PET-OMAD-S (machine-learned potential) run on TeSe [P1] finished: mean atomic volume = 27.5 Å^3/atom